First-principles data

At the DFT (PBEsol) level, a nanosheet of ordered NbSTe0.25Se0.75 (remark: doubtful) shows a workfunction of 5.75 eV.

At the DFT (PBE) level, the (110) LiGaS2 surface (No. 122) (slab thickness = 4.0 Å) shows an E_vac − E_VBM of 6.46 eV.

According to SevenNet-0 (machine-learned potential), the neutral silicon vacancy (site 2 of 2) in ordered Sn0.25Ge0.25Si0.5O2 (No. 6) (48-atom cell, chemical potentials of the pure elements) has a ΔEf of 13.70 eV.

According to LAK, rock-salt NbC has a near-Fermi-level density of states (DOS, window half-width ≈ 0.4 eV) of 0.350 states/eV per atom.